| formula | symmetry | method | mean density of states in a window of roughly ±0.2 eV centred on E_F [states/eV per atom] | ⟨v_F⟩ [10⁵ m/s] |
|---|---|---|---|---|
| Ni1 Pt1 Zn1 Zr1 | I-4m2, No. 119 | TPSS | 0.643 | 4.499 |